First-principles data

Crystal  Symmetry  Theory  Density [g/cc]  Decomposition energy ΔEd (compound minus competing phases) [meV atom⁻¹]  Atomisation energy per atom [eV/atom]
MgCd₂Sb₂ (magnesium cadmium antimonide)  P4₂/nmc  r2SCAN+rVV10  5.50  21  2.20